First-principles data

## InGaZnO<sub>4</sub> quenched into the amorphous state at 3 K ps⁻¹, O atom (neighbours Ga at 1.82 Å (which has 4 O), Zn at 1.92 Å (4 O), In at 2.10 Å (4 O); 2.59 Å from the defect) at an O vacancy holding one H (charge -1; as H on metal; the missing O was bonded to 2 In, 1 Ga and 1 Zn; nearest metals In at 1.3 Å, In at 2.1 Å, Ga at 2.3 Å, Zn at 2.7 Å and Ga at 3.4 Å)
DFT (r2SCAN) results
remark: not checked against measurements; a learned potential made the glass; metals trap two of the electrons, and in HSE06 such forms are almost never as stable as charge +1; without the cell's charged background, about 0.2 eV higher per unit of positive charge; with the core hole its sign may differ
initial-state contribution to the O 1s binding energy shift from the average over O atoms in the defect-free film: -0.30 eV
O 1s binding energy shift without final-state effects, relative to the same atom in the absence of the defect: -0.61 eV